formula; system; method; Hirshfeld charge on Cr [e]; net Hirshfeld charge on each monatomic O ligand of the central Cr [e]; least positive Hirshfeld charge on one isopropoxo ligand [e]; most positive Hirshfeld charge on one isopropoxo ligand [e]; Hirshfeld N_α − N_β for the Cr atom; Hirshfeld atomic spin population of each lone oxygen atom on the central chromium
gaseous CrO2(OiPr)2⁻; doublet, anion of: diisopropoxodioxochromium; ωB97X-D3(BJ); 0.66; -0.46; -0.39; -0.35; 0.97; -0.03